Q: What does binary-encounter-Bethe (BEB) theory on Hartree-Fock orbitals with an ωB97M-V threshold give for gaseous Ru(CO) (name: carbonylruthenium) (remark: not checked against measurements; Hartree-Fock's electronic state may differ from DFT's)?
A: The total electron impact ionisation cross-section at 8 eV is 0.0301 Å², the total electron impact ionisation cross-section at 10 eV is 0.507 Å², the total electron impact ionisation cross-section at 12 eV is 1.36 Å², the total electron impact ionisation cross-section at 15 eV is 2.54 Å², the total electron impact ionisation cross-section at 20 eV is 4.37 Å² and the total electron impact ionisation cross-section at 30 eV is 6.89 Å².